Calculated properties

rev-vdW-DF2 predicts that an ordered monolayer of the alkene C20H40 (Si-H* + R-CH=CH2 → Si-CH2CH2R*, R = octadecyl) on Si(110), with one H on each top Si atom (4.79 molecules per nm², 2 per cell) has a number of gauche defects in the tails of 0 per cell, a mean number of surface anchoring bonds of 1 per molecule and an average C–Si bond length (molecule–surface) of 1.92 Å. rev-vdW-DF2 gives an ordered monolayer of the aminosilane C15H35NSi (O-H* + R-SiMe2(NMe2) → O-SiMe2R* + HNMe2, R = undecyl) on 4H-SiC (0001) bearing a single OH on each uppermost Si atom (1-molecule cell, 2.04 molecules/nm²) (remark: on the hexagonally stacked one of this polytype's two terraces) a number of gauche defects in the tails of 0 per cell, a mean number of surface anchoring bonds of 1 per molecule and a molecule–substrate bond length d(Si–O) of 1.68 Å.